## AuAl2 (gold dialuminide) (No. 225), pair made of interstitial nitrogen and an aluminum vacancy
PBEsol + defect scattering theory results
remark: not checked against measurements; spin-orbit coupling would change it; only metastable, as the same atoms are lower as a pair
Δρ_0/c in the dilute limit: 22.1 μΩ cm per at.%